compound & case & theory & remark & standard Gibbs energy change at 25 °C [kJ mol⁻¹] \\
\hline
aqueous conversion of [Ba(OH)(H2O)7]⁺ (dodecahedral, singlet) to [Ba(OH)(H2O)5]⁺ (octahedral, singlet) & balanced by liquid water & ωB97M-V/SMD//B3LYP-D4 with no outer waters & not checked against measurements & 11.0 \\